Simulation summary

* YMgCo2Ni2 (Imm2, orthorhombic): r2SCAN meta-GGA lowest antisite pair formation energy 0.07 eV
* NaIn2PSe2 (I-4m2): r2SCAN+rVV10 lowest antisite pair formation energy 1.60 eV
* ordered CuIn0.5Al0.5Se2 (I-4, tetragonal): r2SCAN+rVV10 lowest antisite pair formation energy 0.07 eV
* Ca3Al2Ge2 (Immm): r2SCAN meta-GGA lowest antisite pair formation energy 0.71 eV
* Zr2Fe3Si (P63/mmc, hexagonal): r2SCAN meta-GGA lowest antisite pair formation energy 0.84 eV
* Cs2CoSiO4 (Cmc21, orthorhombic): r2SCAN+U lowest antisite pair formation energy 1.38 eV
* LaIn3 (Pm-3m, cubic): r2SCAN meta-GGA lowest antisite pair formation energy 2.69 eV
* AgTa2Te4 (Pm, monoclinic): r2SCAN meta-GGA lowest antisite pair formation energy 2.31 eV
* MgNi2Bi4 (Cmcm): r2SCAN+rVV10 lowest antisite pair formation energy 1.12 eV
* CaNi2Si2 (I4/mmm): r2SCAN meta-GGA lowest antisite pair formation energy 1.76 eV
* Pt2Ga (Pmma, orthorhombic): r2SCAN meta-GGA lowest antisite pair formation energy 0.81 eV
* Na6Ge2Se7 (C2/c, monoclinic): r2SCAN+rVV10 lowest antisite pair formation energy 2.36 eV
* CuHgInTe3 (Cm, monoclinic): r2SCAN+rVV10 lowest antisite pair formation energy 0.09 eV
* GdCoSn2 (Cmcm, orthorhombic): r2SCAN meta-GGA lowest antisite pair formation energy 2.03 eV
* BiScTe3 (P21/m, monoclinic), elements: metals: r2SCAN+rVV10 lowest antisite pair formation energy 0.04 eV
* ScInS3 (Cmc21, orthorhombic): r2SCAN+rVV10 lowest antisite pair formation energy 0.76 eV